Calculations on the reaction MoH2(EtCp)2(g) + 2 (CH3)3CNH2(g) → Mo(s) + 2 CH3CN(g) + 9 C2H4(g) with CCSD(T) with measured sublimation enthalpies yield a ΔH_298K for the reaction of 7.33 eV.

Calculations on the reaction RhF6(g) + 3 [AlH(CH3)2]2(g) → Rh(s) + 1/2 Al(CH3)3(g) + 5 Al(CH3)2F(g) + 1/2 Al(CH3)F2(g) + 3 H2(g) with ωB97M-V with measured sublimation enthalpies (remark: this method missed its lab check) yield a ΔH_298K for the reaction of -17.41 eV.